First-principles data

formula	system	theory	remark	log10 of the uptake rate on H-terminated Si over that on SiO2 (150 °C)	log10 of the uptake rate on H-terminated Si over that on SiO2 (250 °C)	log10 of the uptake rate on H-terminated Si over that on SiO2 (350 °C)
H-Si(100) (2×1, singly terminated dimer atoms) relative to a-SiO2 at a surface OH coverage of 4.1 nm⁻²	initial uptake of dicarbonyl(cyclopentadienyl)(ethyl)ruthenium with no inhibitor, precursor at 10 Pa	transition-state theory on optB88-vdW//r²SCAN+rVV10 (no better than guessing on published processes)	r2SCAN+rVV10 missed its lab check on sticking probabilities; first steps on ideal surfaces, not a film's selectivity; one patch of a glass that a learned potential made; the slab has a lower form; this approach missed its lab check on selectivity; uptake on SiO2 is rough	-15.1	-12.0	-10.0